First-principles data

Q: What does r2SCAN + SOC give for orthorhombic Ti4MnPt5 (#47)?
A: The μ_orb of Mn (spins ∥ a) is 0.032 Bohr magnetons and the Mn orbital moment for magnetization along the b axis is 0.026 Bohr magnetons.

Q: What does r2SCAN + SOC give for LaCoNi (Imma)?
A: The local orbital moment on La with [0 −0.91 1] as the spin quantisation axis is -0.004 Bohr magnetons, the local orbital moment on Co with [0 −0.91 1] as the spin quantisation axis is 0.072 Bohr magnetons, the local orbital moment on Ni with [0 −0.91 1] as the spin quantisation axis is 0.008 Bohr magnetons, the local orbital moment on La with [0 1 0.45] as the spin quantisation axis is -0.001 Bohr magnetons, the local orbital moment on Co with [0 1 0.45] as the spin quantisation axis is 0.068 Bohr magnetons and the local orbital moment on Ni with [0 1 0.45] as the spin quantisation axis is 0.014 Bohr magnetons.